We ran MACE-MPA-0 (machine-learned potential) on ordered Ge0.5Si0.5SO [#5] (remark: doubtful: the cell and its end members may not have kept one structure) and found that its energy of mixing ΔE_mix (reference states: GeSiO4 and GeSiS4, both in space group I-4) is 83.08 meV atom⁻¹.